Simulation summary

PBEsol run on Si (space group P6_3/mmc), hexagonal-diamond structure, in shear on (0001) along [1-100], other stresses relaxed finished: true shear stress (at 21% shear strain) = 7.56 GPa, true shear stress (at 24.5% shear strain) = 7.70 GPa, true shear stress (at 28% shear strain) = 7.42 GPa
RPBE run on TiO2 (space group I4_1/amd), anatase-type lattice, resolved shear along [100] on the (010) plane, with the other five stress components relaxed (remark: past the first instability in r2SCAN) finished: true shear stress (at 36.8% shear strain) = 16.8 GPa